| Compound | Space group | Theory | Result |
|---|---|---|---|
| NaZnPuO5 | C2/c | r2SCAN shifted to the HSE06 gap | refractive index along the b axis at 589 nm 2.32; RI at 589 nm (vibration direction 19° from a) 2.32; n(589 nm) at 45° from c 2.41 |
| strontium zirconium oxide (SrZrO$_3$) | R$\bar{3}$c, no. 167 | r2SCAN shifted to the HSE06 gap | refractive index perpendicular to the c axis at 589 nm 2.03; refractive index n$_c$ at 589 nm 2.00 |
| C$_{10}$H$_{10}$Br$_4$I$_2$N$_2$O$_2$U | P$\bar{1}$, no. 2 | r2SCAN+rVV10 shifted to the HSE06 gap | n(589 nm) at 39° from c 1.71; refractive index at 589 nm in a direction 49° from the b axis 1.90; RI at 589 nm (vibration direction 37° from a) 2.11 |
| Br$_4$La$_4$O$_3$ | Pmm2, no. 25 | r2SCAN shifted to the HSE06 gap | refractive index at 589 nm for light polarized along a 2.26; refractive index along the b axis at 589 nm 1.47; refractive index n$_c$ at 589 nm 1.62 |
| C12H6O3 | C2/c | r2SCAN+rVV10 shifted to the HSE06 gap | index of refraction at 589 nm almost perpendicular to the ab-plane 1.57; RI at 589 nm (vibration direction 7° from a) 2.10; refractive index along the b axis at 589 nm 2.10 |
| MgNb2O6 | P42/mnm | r2SCAN shifted to the HSE06 gap | refractive index perpendicular to the c axis at 589 nm 2.30; refractive index n$_c$ at 589 nm 2.40 |
| As$_2$CdF$_{13}$H | P2$_1$/c, no. 14 | r2SCAN shifted to the HSE06 gap | n(589 nm) at 39° from c 1.42; refractive index along the b axis at 589 nm 1.42; RI at 589 nm (vibration direction 25° from a) 1.44 |
| KLiO$_3$Pu | P2$_1$/m, no. 11 | r2SCAN shifted to the HSE06 gap | n(589 nm) at 34° from c 1.72; RI at 589 nm (vibration direction 49° from a) 2.01; refractive index along the b axis at 589 nm 2.06 |